At the r2SCAN level, rhombohedral K3(B12H12)I [R-3m] (remark: has imaginary modes) shows a highest polar LO phonon frequency of 2600 cm⁻¹.

At the r2SCAN level, Au [Fm-3m] shows a transition temperature Tc calculated with μ* set to 0.10 of 0.00 K and a transition temperature Tc calculated with μ* set to 0.16 of 0.00 K.

According to r2SCAN+rVV10, rhombohedral MnPt3Se8 [R-3m] (remark: without LO-TO splitting) has an ω_max(Γ) of 274 cm⁻¹.

According to HSE06+SOC, p-type carriers in tetragonal Cu2GaAlTe4 [I-42m] has a maximum S²σ/τ at room temperature of 5.2 ×10¹⁰ W/(m K² s), a maximum S²σ/τ at 600 K of 18 ×10¹⁰ W/(m K² s) and a maximum S²σ/τ at 900 K of 39 ×10¹⁰ W/(m K² s).

According to r2SCAN, orthorhombic calcium difluoride (temp. 300 K) has a median heat-carrier MFP of 3.9 nm, a median speed of heat-carrying phonons of 3.0 km/s and a median lifetime of heat-carrying phonons of 1.3 ps.

According to r2SCAN, monoclinic Cu2HgSnSe2S2 [C2] (temp. 300 K) has a percentage ratio of third-order to harmonic forces under classical thermal sampling of 24, a % of heat-carrying phonon scattering from 4ph processes of 24 and a coherence contribution to lattice thermal conductivity in percent of 5.

At the r2SCAN+rVV10 level, cubic Cd3BeTe4 [P-43m] (temp. 300 K) shows a median heat-carrier MFP of 70 nm, a median speed of heat-carrying phonons of 1.6 km/s and a median lifetime of heat-carrying phonons of 43 ps.

At the r2SCAN level, YRh4B4 [P42/nmc] shows a dω/dP of the highest-frequency phonon of 6.1 cm-1/GPa, a −∂ln ν/∂ln V for the topmost phonon mode of 1.99, a lowest mode Grüneisen parameter γi, excluding modes below 50 cm-1 of -0.9 and a bulk modulus of 243 GPa.

At the r2SCAN+U level, tetragonal Zn3CoFe8O16 [P-4m2] (remark: without LO-TO splitting) shows an ω_max(Γ) of 663 cm⁻¹.

According to r2SCAN, GaGeO3 [P-31m] has a one-dimensional rms displacement of Ga atoms at 298 K of 0.067 Å, a one-dimensional rms displacement of Ge atoms at 298 K of 0.060 Å and a one-dimensional rms displacement of O atoms at 298 K of 0.075 Å.

According to r2SCAN+U, triclinic MnVO(PO4) [P-1] (temp. 300 K) has a percentage ratio of third-order to harmonic forces under classical thermal sampling of 14, a % of heat-carrying phonon scattering from 4ph processes of 6 and a coherence contribution to lattice thermal conductivity in percent of 5.

At the HSE06 level, cubic sodium tetrathiophosphate (Na3PS4) [I-43m] shows an electronic dielectric constant of 3.83, an index of refraction of 1.96, an optical anisotropy Δn of 0.000, a reflectivity below the band gap of 0.105 and an electronic dipole polarizability of 19.7 Å³ per formula unit.